Calculated properties

Crystal, Space group, System, Theory, Calculated VBM–CBM gap [eV]
tetragonal Ni2FeAlC, P4/mmm, -, PBEsol, 0.00
tetragonal W2La3N6, I4/mmm, "(101) face, film thickness 7.8 Å", HSE06, 0.00
Ga2Ru2La2C, -, "thin film exposing the (100) face, ≈13-Å-thick layer, indices in the ordered crystal's lattice basis", HSE06, 0.00
trigonal Co2CdF6, P-31m, "(10-10) face, film thickness 9.0 Å", r2SCAN+rVV10, 1.56
Pt3Te8, R-3, -, HISS, 0.00
tetragonal ZnCdTe2, I-42d, -, SCAN+rVV10, 1.25
tetragonal In2CuPSe2, I-4m2, "(100) face, film thickness 8.2 Å", HSE12, 1.15
rhombohedral GaAuS2, R-3m, "(11-20) face, film thickness 7.2 Å", optPBE-vdW, 1.93